According to DFT (r2SCAN), Cr$_2$TiNbHf$_2$N$_6$ in C2 (remark: doubtful: the cell and its end members may not have kept one structure) has a mixing enthalpy with respect to Imm2 CrTiHfN$_3$ and Imm2 CrNbHfN$_3$ of -1.338 meV per atom.